α-cristobalite SiO2(101) slab bearing 4.9 single silanols (≡Si-OH) per square nanometer of surface, band of the O-H stretch of weakly hydrogen-bonded OH bonded to Si (the lower in wavenumber of 2 such; 3 modes per cell) at the reacting site before the step O-H* + Si(nPr)(OMe)3 → O-Si(nPr)(OMe)2* + MeOH, slab model with a cell area of 1.6 nm² | DFT (PBEsol) (remark: such values missed their lab check in r2SCAN+rVV10) | ω_harm (intensity-weighted mean) 3491 1/cm